amorphous InGaZnO4, In atom (neighbours O at 2.09, 2.14, 2.20, 2.28 and 2.31 Å; H at 1.83 Å; nearest metal Zn at 3.00 Å; 1.83 Å from the defect) at an O vacancy holding one H (charge -1; as H on metal; the missing O was bonded to 3 In and 1 Zn; nearest metals Zn at 1.7 Å, In at 2.0 Å, In at 2.3 Å, In at 2.3 Å and Zn at 3.0 Å) / r²SCAN (remark: such values missed their lab check, which had only other elements; a learned potential made the glass; it may ionize in a larger cell; metals trap two of the electrons, and in HSE06 such forms are almost never as stable as charge +1) / quadrupole coupling constant C_Q of ¹¹⁵In 283 MHz / EFG asymmetry parameter η 0.37